{"formula": "SrCaO2", "sg": "P4/mmm", "xc": "OFR2", "theoretical band gap Eg [eV]": 3.41}
{"formula": "CaNb2Ir2", "sg": "I4/mmm", "xc": "HISS", "theoretical band gap Eg [eV]": 0.00}
{"formula": "LaAgTe2", "sg": "P-421m", "xc": "HSE", "theoretical band gap Eg [eV]": 1.66}
{"formula": "Mg3CuO4", "sg": "Pm-3m", "xc": "LDA", "theoretical band gap Eg [eV]": 0.00}
{"formula": "ZrVSi2O7", "sg": "C2", "xc": "MS1", "theoretical band gap Eg [eV]": 1.44}
{"formula": "Si2GeSSe5", "sg": "P3m1", "xc": "HSE12", "theoretical band gap Eg [eV]": 0.99}
{"formula": "BSiSbN4", "sg": "R3", "case": "constrained to the BSiPN4 lattice", "xc": "HSE", "remark": "doubtful: two programs disagree under PBEsol", "theoretical band gap Eg [eV]": 5.07}
{"formula": "InGa2AlAs4", "sg": "Pmm2", "xc": "GW (G0W0 from PBEsol)", "theoretical band gap Eg [eV]": 1.17}
{"formula": "CsNaMoCl6", "sg": "P312", "xc": "r2SCAN+rVV10", "theoretical band gap Eg [eV]": 0.24}
{"formula": "Cu2HgSiSeTe3", "sg": "Cm", "case": "uniaxial [100] strain of -3.6%, laterally clamped", "xc": "LDA", "remark": "doubtful: the gap is so narrow that the bands may be crossed or inverted", "theoretical band gap Eg [eV]": 0.04}
{"formula": "In3Al2N5", "sg": "Imm2", "xc": "sX-LDA", "theoretical band gap Eg [eV]": 1.39, "observed": "Al0.40In0.60N (alloy, P63mc): optical gap = 2.3 eV (film, 298 K, apparent gap, high residual carrier concentration, optical transmittance)"}
{"formula": "Si5Sn", "sg": "P3m1", "xc": "HSE", "theoretical band gap Eg [eV]": 0.54}
{"formula": "pyrochlore Lu2Ti2O7", "case": "under uniaxial strain of +0.5% in the [001] direction", "xc": "r2SCAN+rVV10+SOC", "theoretical band gap Eg [eV]": 3.03}
{"formula": "Na4TlI5", "sg": "Immm", "xc": "HSE", "theoretical band gap Eg [eV]": 3.83}
{"formula": "Sr4BaS5", "sg": "I4/mmm", "xc": "WC", "theoretical band gap Eg [eV]": 2.24}
{"formula": "B8P3As4Sb", "sg": "Pm", "xc": "HSE", "theoretical band gap Eg [eV]": 1.39}
{"formula": "DyY2Si6", "sg": "R-3m", "xc": "HSE", "theoretical band gap Eg [eV]": 0.00}
{"formula": "Rb2BaSrI6", "sg": "R3", "xc": "DD-RSH-CAM", "theoretical band gap Eg [eV]": 6.54}
{"formula": "Sn2STe", "sg": "Cm", "xc": "HSE", "theoretical band gap Eg [eV]": 0.00}
{"formula": "AlLaZnIn2", "sg": "I4mm", "xc": "HSE", "theoretical band gap Eg [eV]": 0.00}
{"formula": "In4GaAs4P", "sg": "Imm2", "xc": "HSE", "theoretical band gap Eg [eV]": 0.57}
{"formula": "CdMg4O5", "sg": "I-4m2", "xc": "DD-r2SCANH", "theoretical band gap Eg [eV]": 4.88}
{"formula": "LaCo2Ge2", "sg": "I4/mmm", "xc": "mBEEF", "theoretical band gap Eg [eV]": 0.00}
{"formula": "Se", "sg": "Cmcm", "xc": "BLYP+D3(BJ)", "remark": "doubtful: it relaxed to a cell whose proportions differ from the given one's by over 8%", "theoretical band gap Eg [eV]": 0.38, "observed": "Se (P3121): band gap = 1.8 eV (298 K)"}